Calculated properties

1. ordered In0.5Al0.5P (No. 115), -1% (001) biaxial strain: PBEsol lattice strain Δd/d_0 of the (001) planes 1.093 %
2. RhFeCoSi (No. 216): LDA mean density of states in a window of roughly ±0.2 eV centred on E_F 1.488 states/eV per atom, avg. Fermi velocity v_F 1.861 10⁵ m/s, spin polarization ratio near the Fermi energy -66.39 %, maximum local spin moment 2.588 μB